1. amorphous SiO2 with 4.1 OH per nm², band of the twist of CH2 bonded to C and Si (mixed with the rock of CH3 bonded to C; the higher in wavenumber of 2 such; one mode per cell) at the reacting site after the step O-H* + Si(nPr)(OMe)3 → O-Si(nPr)(OMe)2* + MeOH, 1.5 nm² cell: r2SCAN+rVV10 (remark: such values missed their lab check in r2SCAN+rVV10; one small patch, and a learned potential made the glass; the product may have lower forms) harmonic wavenumber 1236 cm-1, harmonic wavenumber with D in place of H 1005 cm-1